First-principles data

InSe (space group Pnnm), at 300 K
functional: r2SCAN+rVV10
lattice thermal conductivity within one 100 nm grain (a): 1.5 W/(m K)
lattice thermal conductivity within one 100 nm grain (b): 2.6 W/(m K)
lattice thermal conductivity within one 100 nm grain (c): 3.0 W/(m K)

RhAuSr2O6 (space group C2/m)
functional: PBEsol+U
remark: without LO-TO splitting
highest zone-center phonon: 677 cm⁻¹